crystal	system	functional	remark	Co 2p3/2 relative binding energy (substrate line set to zero) [eV]
bare Co(0001) surface	surface Co atom (bonded to 9 Co, and to Cl of the adsorbate; 0.1 Å above the adsorbate-free surface's top heavy atom; one of 10 alike) beside reacted GeCl4 (split into Ge (on Co) and 4 × Cl (on Co)), surface concentration Γ = 1.19 nm⁻²	PBEsol ΔSCF on r2SCAN+rVV10 geometries	its lab check passed, but had no case like this; other products may be lower; about the mean of a spin-split line	-0.17